First-principles data

- 4H-SiC (space group P63mc), Ga on Si's site next to Mg on Si's site, 4H polytype, charge -1, Cs symmetry, local vibrational mode: the 3rd highest of 3, mostly of atoms other than the defect's Mg, in a phonon gap: r²SCAN (remark: its lab check passed, but had no case like this; the ground state's spin is unsure) ²⁴Mg → ²⁶Mg isotope shift of the harmonic frequency (defect Mg atom substituted) -0.9 1/cm
- gallium nitride, Mg-Fe pair (Mg_{Ga}–Fe_{Ga}), charge -1, Cs symmetry, local vibrational mode: the highest of 3, in a phonon gap: r²SCAN (remark: its lab check passed, but had no case like this) ²⁴Mg → ²⁶Mg isotope shift of the harmonic frequency (defect Mg atom substituted) -5.7 1/cm
- polar orthorhombic hafnium oxide (space group Pca2₁, no. 29), H-Y pair (Hᵢ–Y_{Hf}), charge -2, C1 symmetry, local vibrational mode: the 3rd highest of 3: r²SCAN H→D isotope shift of the defect's harmonic vibrational frequency -290.8 1/cm, harmonic frequency ratio r = ω(H)/ω(D) for deuterium substitution of the defect's hydrogen 1.344
- monoclinic zirconia (space group P2₁/c, no. 14), Sc-N pair (Sc_{Zr}–N_{O}), charge +4, at a 3-fold site of O, C1 symmetry, local vibrational mode: the 2nd highest of 2: r²SCAN (remark: its lab check passed, but had no case like this; the structure may be metastable in r2SCAN) harmonic ¹⁴N → ¹⁵N isotope shift for the defect N atom -18.4 1/cm, Δω_harm (¹⁶O → ¹⁸O at an O site 1.40 Å from the defect N) -8.0 1/cm